At the N12 level, a neutral Se vacancy (site 2 of 2) in Sc4GeSe3 (#139) (supercell size: 32 atoms, reference: pure elements) (remark: doubtful: it includes the strain energy of another functional's geometry) shows a formation enthalpy of 3.77 eV.
At the HSE06+D3(BJ) level, a neutral Sn-on-Zr antisite in ZrSn2Se6 (P-3m1) (36-atom cell, from the pure elements) (remark: doubtful: it includes the strain energy of another functional's geometry) shows a formation enthalpy of 3.91 eV.
According to GGA-PBEsol, a neutral Hf vacancy in HfNbO4 (#113) (supercell size: 24 atoms, reference: pure elements) has a formation enthalpy of 3.22 eV.
According to MACE-MPA-0 (machine-learned potential), a neutral Mg vacancy (next to 10 Ga and 2 Mg) in Mg3Ga13 (Amm2) (32-atom cell, Mg-rich) has a formation enthalpy of 0.58 eV.
At the OFR2 level, neutral antisite Si on the Co sublattice in Hf3Co2Ni4Si6 (#12) (supercell size: 45 atoms, reference: pure elements) (remark: doubtful: it includes the strain energy of another functional's geometry) shows a formation enthalpy of 1.61 eV.
At the GAM level, a neutral Pt vacancy (5-fold site) in LuPt2Si2 (#129) (supercell size: 30 atoms, reference: pure elements) (remark: doubtful: it includes the strain energy of another functional's geometry) shows a formation enthalpy of 2.01 eV.
At the mBEEF level, a neutral Ge vacancy (next to 4 S, 1 Se and 1 Te) in Ge5S2Se2Te (#8) (supercell size: 30 atoms, reference: pure elements) (remark: doubtful: it includes the strain energy of another functional's geometry) shows a formation enthalpy of -0.14 eV.
According to SOGGA, a neutral N interstitial in B3N2As (P3m1) (48-atom cell, from the pure elements) (remark: doubtful: it includes the strain energy of another functional's geometry) has a formation enthalpy of 1.84 eV.
At the mBEEF level, neutral antisite Ga on the P sublattice (next to 2 Ga and 2 In) in InGa6P2As5 (#8) (supercell size: 28 atoms, reference: pure elements) (remark: doubtful: it includes the strain energy of another functional's geometry) shows a formation enthalpy of 2.36 eV.
According to HSE, a neutral La-on-Cu antisite in LaCu4In (F-43m) (24-atom cell, from the pure elements) (remark: doubtful: it includes the strain energy of another functional's geometry) has a formation enthalpy of 3.08 eV.
At the PET-MAD-S 1.6 (machine-learned potential) level, a neutral Cu vacancy in Cu2HgSnSe2Te2 (#42) (supercell size: 32 atoms, reference: pure elements) shows a formation enthalpy of 0.22 eV.
According to GGA-PBEsol, a neutral C vacancy (next to 3 Hf and 3 Ta) in Hf2Ta3VC6 (#12) (supercell size: 36 atoms, reference: pure elements) has a formation enthalpy of 0.76 eV.